According to DFT-r2SCAN, an O atom (bonded to 2 In and 1 Ga; to 3 In and 1 Ga without the defect; 3.34 Å from the defect) at an O vacancy (charge 0; the missing O was bonded to 4 In; nearest metals In at 1.9 Å, In at 2.2 Å, In at 2.6 Å, In at 2.7 Å and Zn at 3.2 Å) in amorphous In-Ga-Zn oxide (In:Ga:Zn = 2:1:1) (remark: not checked against measurements; a learned potential made the glass; with the core hole its sign may differ) has an initial-state contribution to the O 1s binding energy shift from the average over O atoms in the defect-free film of 0.04 eV and an O 1s binding energy shift without final-state effects, relative to the same atom in the absence of the defect of -0.23 eV. At the r²SCAN+rVV10//rev-vdW-DF2 level, the reaction 10/13 Al3Ta(s) + Ta(CH3)3Cl2(g) → 0.4103 Al4C3(s) + 2/3 AlCl3(s) + 23/13 TaC(s) + 9/2 H2(g) (remark: this method missed its lab check, putting depositions too far uphill) shows a reaction energy (electronic) of -2.38 eV, a thermodynamic driving force as ΔG of reaction at 200 °C, each gas at 1 bar of -4.56 eV, a thermodynamic driving force as ΔG of reaction at 300 °C, each gas at 1 bar of -4.84 eV and a thermodynamic driving force as ΔG of reaction at 400 °C, each gas at 1 bar of -5.14 eV.